Compound	Symmetry	System	Method	Result
Ta2PbSiGe4	P-42m	+2% biaxial strain in the (001) plane	PET-MAD-S 1.6 (machine-learned potential)	energy relative to the unstrained cell 2.437 meV/atom; mean in-plane stress, positive in tension 0.639 GPa
ZrHfSi₂O₈	C222, no. 21	under uniaxial strain of +1% in the [100] direction	PET-OMAD-S (machine-learned potential)	energy relative to the unstrained cell 0.624 meV/atom; uniaxial stress, positive in tension 1.810 GPa